DFT results

Q: What does DFT-PBEsol give for NaLi2InP2 (space group P-3m1)?
A: The V/N is 18 A^3/atom.

Q: What does PET-MAD-S 1.6 (machine-learned potential) give for monoclinic Pb1 S4 Sn2 Zn1 (space group Cm) (-1.5% biaxial strain in the (100) plane)?
A: The V/N is 25 A^3/atom.

Q: What does SG4 give for orthorhombic Ru1 V5 (space group Cmmm) (-1.5% biaxial strain in the (100) plane)?
A: The V/N is 13 A^3/atom.

Task: estimate the DFT-PBEsol result for rhombohedral Al2 Bi1 Na1 O6 (space group R3).
Answer: V/N 10 A^3/atom